We ran PBE on Al2Ga3P5 (space group I-4m2) and found that its V/N is 20.9 A^3/atom.
We ran PBE on a (11-20) surface slab of Co-Pd compound CoPd (thickness ≈ 8 Å, Pt substituted for the outermost Pd) and found that its total magnetic moment per atom is 1.13 μB per atom.
When HfGeO4(100) (space group I-4m2) (3.8-Å-thick slab) is calculated with HSE06@PBE, the calculated direct gap Eg,dir is 5.107 eV.
We ran LDA on a neutral Pd vacancy in cubic Laves phase SrPd2 (space group Fd-3m) (24-atom cell, Pd-rich) (remark: doubtful: it includes the strain energy of another functional's geometry) and found that its defect formation energy is 1.98 eV.
We ran LDA on a (010) film of Ti2GaSi (about 10 Å thick (on the ordered crystal's own axes)) (remark: doubtful: a missing or small moment may come from starting with too little spin, or none) and found that its E_vac − EF is 4.41 eV.
When a nanosheet of Sn2BiSb3Te8 (space group Cm) (layer number N = 1) is calculated with GLLB-SC, the electron band mass is 0.12 m_e.
We ran MS2 on a nanosheet of ZrSnS2Se2 (remark: doubtful) and found that its E_vac − E_CBM is 6.04 eV.
When an oxygen dopant on a nitrogen site (ON) in body-centered tetragonal Li3BN2 (site fraction 1/8) is calculated with PBEsol, the maximum spin magnetic moment on a single atom is 0.109 μ_B.
When a (010)-oriented surface of CoWP (cobalt tungsten phosphide) (space group Pnma) (7.5-Å-thick slab) is calculated with PBE, the average nearest-neighbour interatomic distance is 2.293 Å, the film thickness t from the outermost nuclear positions is 5.820 Å and the separation of the closest pair of atoms is 2.208 Å.
When a chlorine dopant on a tellurium site (ClTe) in wurtzite ZnTe (space group P6_3mc) (site fraction 1/18) is calculated with PBEsol (remark: doubtful), the substitutional energy is 0.69 eV.
When a sheet of MoSSe (space group Cm) (2 layers) is calculated with LDA (remark: doubtful), the E_vac − E_CBM is 3.82 eV.
We ran r2SCAN on Pb3CdTe4 (lead cadmium telluride) (space group R-3m) and found that its calculated direct gap Eg,dir is 1.048 eV.